Calculated properties

transition-state theory on rev-vdW-DF2//r2SCAN+rVV10 predicts that the reaction [C4H9S]* + HfCl4 → Cl* + [C4H9S]HfCl3 at a full inhibitor layer of butanethiol (bound by BuSH → C4H9S* + ½ H2; 5.7 per nm²) on Ru(0001), with a quarter layer of O in hcp hollows (2×2) (1.76 nm² cell, gas at 10 Pa) (remark: not checked against measurements; from a constrained structure, not a true saddle; the top may be a constrained point on the way into the layer; with estimated vibrations) has a k_B T² d ln k/dT for the reaction from the adsorbed state at 250 °C of 2.68 eV, a log10 of the rate constant from the adsorbed state in s⁻¹ at 250 °C of -13.7 and a decadic logarithm of the reaction probability per incident molecule at 250 °C of -28.6.
transition-state theory on HSE06-D3(BJ)//r2SCAN+rVV10 gives the reaction [C4H9S]* + HfCl4 → Cl* + [C4H9S]HfCl3* at a full inhibitor layer of butanethiol (bound by BuSH + OH* → C4H9S* + H2O; 3.8 per nm²) on OH-terminated monoclinic HfO2(-111) (2.3 terminal and 2.3 bridging OH nm⁻²) (1.31 nm² supercell, gas pressure 10 Pa) (remark: not checked against measurements; from a constrained structure, not a true saddle; the top may be a constrained point on the way into the layer; the top of the way in, as none of the reaction's own was located; with estimated vibrations) a k_B T² d ln k/dT for the reaction from the adsorbed state at 250 °C of 0.87 eV, a log10 of the rate constant from the adsorbed state in s⁻¹ at 250 °C of 5.6 and a log10 of the forward turnover frequency in s⁻¹ at 250 °C, neglecting the reverse reaction of 3.2.
transition-state theory on rev-vdW-DF2//r2SCAN+rVV10 predicts that the reaction Zr(NMe2)4 → C8H23N4Zr* + H* (by C-H scission; Zr(NMe2)4 = tetrakis(dimethylamido)zirconium) at a full inhibitor layer of aniline (bound by aniline → C6H6N* + ½ H2; 2.7 per nm²), less one molecule per cell, on bare W(110) (1.48 nm² cell, gas at 10 Pa) (remark: not checked against measurements; its electronic state is in doubt; with estimated vibrations) has a k_B T² d ln k/dT for the reaction from the adsorbed state at 250 °C of 0.44 eV and a log10 of the rate constant from the adsorbed state in s⁻¹ at 250 °C of 3.7.
transition-state theory on r2SCAN+rVV10 gives the reaction O-H* + AlH3(NMe3) → O-AlH2(NMe3)* + H2 (AlH3(NMe3) = trihydrido(trimethylamine)aluminium) on OH-terminated amorphous SiO2 (4.1 OH nm⁻²) (1.45 nm² supercell, gas pressure 10 Pa) (remark: this method missed its lab check on sticking probabilities; one patch of a glass that a learned potential made; the slab has a lower form) a k_B T² d ln k/dT for the reaction from the adsorbed state at 250 °C of 0.33 eV, a log10 of the frequency factor for reaction of the adsorbed molecule in s⁻¹ at 250 °C of 11.8, a log10 of the rate constant from the adsorbed state in s⁻¹ at 250 °C of 8.6, a log10(k_rev/s⁻¹) at 250 °C of -5.3 and a decadic logarithm of the reaction probability per incident molecule at 250 °C of 0.0.
transition-state theory on ωB97M-V//r2SCAN+rVV10 predicts that the reaction [C8H17O3P]H* + MoO2Cl2 → [C8H17O3P]MoO2Cl* + HCl at a full inhibitor layer of octylphosphonic acid (bound by OctPO3H2 → OctPO3H2*; 4.5 per nm²), less one molecule per cell, on OH-terminated amorphous Al2O3 (7.2 OH nm⁻²) (1.11 nm² supercell, gas pressure 10 Pa) (remark: not checked against measurements; from a constrained structure, not a true saddle; one patch of a glass that a learned potential made; the products lie above the transition state; the reference layer relaxed to a lower form; the slab has a lower form; with estimated vibrations) has a k_B T² d ln k/dT for the reaction from the adsorbed state at 400 °C of 0.62 eV, a log10 of the rate constant from the adsorbed state in s⁻¹ at 400 °C of 8.6 and a decadic logarithm of the reaction probability per incident molecule at 400 °C of -1.7.
transition-state theory on optB88-vdW//r2SCAN+rVV10 predicts that the reaction Ru(tmm)(CO)3 → C7H5O3Ru* + H* (by C-H scission; Ru(tmm)(CO)3 = tricarbonyl(trimethylenemethane)ruthenium) at a full inhibitor layer of aniline (bound by aniline → C6H6N* + ½ H2; 3.0 per nm²), less one molecule per cell, on clean Rh(111) (0.99 nm² supercell, gas pressure 10 Pa) (remark: not checked against measurements; its electronic state is in doubt; r2SCAN+rVV10's magnetism here may be an artefact; with estimated vibrations) has a k_B T² d ln k/dT for the reaction from the adsorbed state at 250 °C of 0.67 eV, a log10 of the rate constant from the adsorbed state in s⁻¹ at 250 °C of 4.9, a log10(k_rev/s⁻¹) at 250 °C of 7.2 and a decadic logarithm of the reaction probability per incident molecule at 250 °C of -5.5.
transition-state theory on r2SCAN+rVV10 predicts that the reaction MoF6 → MoF5* + F* on NH-covered TiN(111) with one group on every site that the next nitrogen layer would occupy (0.93 nm² supercell, gas pressure 10 Pa) (remark: this method missed its lab check on sticking probabilities; a structure isn't fully relaxed; crowded by its periodic images; the adsorbed molecule is an ion) has a k_B T² d ln k/dT for the reaction from the adsorbed state at 250 °C of 1.13 eV, a log10 of the frequency factor for reaction of the adsorbed molecule in s⁻¹ at 250 °C of 9.6, a log10 of the rate constant from the adsorbed state in s⁻¹ at 250 °C of -1.3 and a log10 of the forward turnover frequency in s⁻¹ at 250 °C, neglecting the reverse reaction of -1.3.
transition-state theory on optB88-vdW//r2SCAN+rVV10 predicts that the reaction C4H10O3P* + H2 → BuPO3H2 + H* at a full inhibitor layer of butylphosphonic acid (bound by BuPO3H2 → PC4H10O3* + H*; 3.8 per nm²) on clean TiSi2(001) with the C54 structure (1.57 nm² supercell, gas pressure 10 Pa) (remark: r2SCAN+rVV10 missed its lab check on layers' densities and losses; a higher saddle may lie on the way; may be too slow, as its settled product isn't used; the slab has a lower form) has a k_B T² d ln k/dT for the reaction from the adsorbed state at 250 °C of 0.81 eV, a log10 of the rate constant from the adsorbed state in s⁻¹ at 250 °C of 4.1, a log10(k_rev/s⁻¹) at 250 °C of 12.4 and a decadic logarithm of the reaction probability per incident molecule at 250 °C of -33.0.
transition-state theory on r2SCAN+rVV10 predicts that the reaction Ru(tmm)(CO)3 → Ru(tmm)(CO)2* + CO* (Ru(tmm)(CO)3 = tricarbonyl(trimethylenemethane)ruthenium) at a full inhibitor layer of aniline (bound by aniline → C6H6N* + ½ H2; 3.9 per nm²), less one molecule per cell, on clean Cu(100) (1.01 nm² supercell, gas pressure 10 Pa) (remark: not checked against measurements; from a constrained structure, not a true saddle; the inhibitors move aside, over an unknown barrier; the top may be a constrained point on the way into the layer; with estimated vibrations) has a k_B T² d ln k/dT for the reaction from the adsorbed state at 250 °C of 0.46 eV, a log10 of the frequency factor for reaction of the adsorbed molecule in s⁻¹ at 250 °C of 12.1, a log10 of the rate constant from the adsorbed state in s⁻¹ at 250 °C of 7.6, a log10(k_rev/s⁻¹) at 250 °C of 10.9 and a log10 of the forward turnover frequency in s⁻¹ at 250 °C, neglecting the reverse reaction of -0.5.
transition-state theory on HSE06-D3(BJ)//r2SCAN+rVV10 predicts that the reaction MoO2Cl2 → MoOCl2* + O* on Si(100)-(2×1), with one NH2 and one H on each dimer, and every NH2 on the same side of the row (1.18 nm² cell, gas at 10 Pa) (remark: r2SCAN+rVV10 missed its lab check on sticking probabilities; an approximate top, which may be no true saddle; its electronic state is in doubt; with estimated vibrations) has a k_B T² d ln k/dT for the reaction from the adsorbed state at 250 °C of 0.53 eV, a log10 of the rate constant from the adsorbed state in s⁻¹ at 250 °C of 7.8, a log10(k_rev/s⁻¹) at 250 °C of -7.5 and a decadic logarithm of the reaction probability per incident molecule at 250 °C of -0.1.
transition-state theory on HSE06-D3(BJ)//r2SCAN+rVV10 gives the reaction O-H* + Hf(NEtMe)4 → O-Hf(NEtMe)3* + HNEtMe (Hf(NEtMe)4 = tetrakis(ethylmethylamido)hafnium) on 4H-SiC(0001) slab with every top-layer silicon atom terminated by one OH group (1.80 nm² supercell, gas pressure 10 Pa) (remark: r2SCAN+rVV10 missed its lab check on sticking probabilities; on the hexagonally stacked one of this polytype's two terraces) a k_B T² d ln k/dT for the reaction from the adsorbed state at 250 °C of 0.10 eV, a log10 of the rate constant from the adsorbed state in s⁻¹ at 250 °C of 11.4, a log10(k_rev/s⁻¹) at 250 °C of 10.5 and a decadic logarithm of the reaction probability per incident molecule at 250 °C of -1.2.
transition-state theory on rev-vdW-DF2//r2SCAN+rVV10 gives the reaction Ge-H* + SiH3Cl → Ge-Cl* + SiH4 on Si0.5Ge0.5(100)-(2×1), with one H on each dimer atom (1.22 nm² cell, gas at 10 Pa) (remark: this method missed its lab check on sticking probabilities; one random arrangement of the alloy) a k_B T² d ln k/dT for the reaction from the adsorbed state at 250 °C of 1.39 eV, a log10 of the rate constant from the adsorbed state in s⁻¹ at 250 °C of -1.0, a log10(k_rev/s⁻¹) at 250 °C of -0.6 and a decadic logarithm of the reaction probability per incident molecule at 250 °C of -14.7.